First-principles data

| compound | symmetry | system | theory | remark | result |
|---|---|---|---|---|---|
| MnFeHfGa$_{2}$ | I$\bar{4}$m2 | - | r2SCAN | - | net magnetic moment 1.0 μB per atom |
| BaSrCrSnO$_{6}$ | F$\bar{4}$3m | - | PBEsol+DMFT | - | largest lasting moment of a d shell in the paramagnet 1.977 μB; largest instantaneous moment of a d shell 2.313 μB |
| TaNbCo4Mo2 | P-4m2 | - | r2SCAN | - | density of states within about 0.2 eV of the Fermi level 1.292 states/eV per atom |
| ordered Hg$_{0.4}$Zn$_{0.6}$Te | I$\bar{4}$m2 | -3% biaxial strain in the (001) plane | rev-vdW-DF2 | - | volume 31 Å³ per atom |
| AuCu2AsSe4 | P-42m | - | PBEsol | - | density 7.519 g/cm³; mean distance to the nearest neighbour 2.501 Å; lattice constant a 5.371 Å; lattice constant c 5.474 Å; mean distance from the Au site to its 6 nearest neighbours 2.667 Å |
| CdPb$_{2}$O$_{2}$Cl$_{2}$ | C2/m | - | HSE06+BSE | - | binding energy of the lowest direct exciton 0.399 eV; energy of the lowest bright exciton 3.124 eV; refractive index at 589 nm with excitons 2.364 |
| TaTe$_{3}$Se | Ama2 | - | SevenNet-l3i5 (machine-learned potential) | - | volume 30 Å³ per atom |
| zinc-blende Si$_{0.5}$Ge$_{0.5}$ | F$\bar{4}$3m | +2% uniaxial strain along [001], other dimensions held | OFR2 | - | mean electron effective mass 0.28 electron masses |
| LaAgW2O8 | I-4 | +0.5% uniaxial strain along [110] | MACE-MPA-0 (machine-learned potential) | - | energy relative to the unstrained cell 0.034 meV/atom; uniaxial stress, positive in tension 0.156 GPa |
| CsLiTeSe | P3m1 | - | sX-LDA | - | mean electron effective mass 0.35 electron masses |
| Bi$_{2}$WO$_{6}$ | Aea2 | +1% biaxial strain in the (100) plane | AM05 | - | calculated smallest direct gap 2.485 eV |
| Se$_{2}$O | C2 | - | PET-MAD-S 1.6+D3(BJ) (machine-learned potential) | - | shear modulus (Hill average) 12.95 GPa; Young's modulus (Hill average) 32.24 GPa; Poisson's ratio (Hill average) 0.245; longitudinal speed of sound in a polycrystal 2.836 km/s; transverse speed of sound in a polycrystal 1.649 km/s; elastic Debye temperature 199.9 K |
| NbNi$_{4}$ | I4/m | - | r2SCAN | - | density of states within about 0.2 eV of the Fermi level 1.150 states/eV per atom; shear modulus (Hill average) 77.47 GPa; Young's modulus (Hill average) 208.6 GPa; elastic constant C11 309.9 GPa; elastic constant C12 173.2 GPa; elastic constant C13 194.2 GPa |
| ordered ZrTa$_{0.5}$Nb$_{0.5}$Ge | Immm | +2.4% biaxial strain in the (001) plane, other dimensions held | PBEsol | doubtful: the average over energy may be far from the value at the Fermi level itself, and can even change the other way | density of states within about 0.2 eV of the Fermi level 0.513 states/eV per atom |
| ordered Zr$_{0.5}$Hf$_{0.5}$SeTe | P2/m | - | rev-vdW-DF2 | - | volume 28 Å³ per atom |
| Cu3AsSe4 | P-43m | -3% uniaxial strain along [001] | r2SCAN | - | density of states within about 0.2 eV of the Fermi level 0.372 states/eV per atom; energy relative to the unstrained cell 2.621 meV/atom; uniaxial stress, positive in tension -1.193 GPa |